Calculated properties

In₂Al₆As₆BiSb (No. 8)
functional: PET-MAD-S 1.6+D3(BJ) (machine-learned potential)
bulk modulus: 61 GPa

Sr₈S₂TeSe₅ (No. 71)
functional: MACE-MPA-0+D3(BJ) (machine-learned potential)
bulk modulus: 46 GPa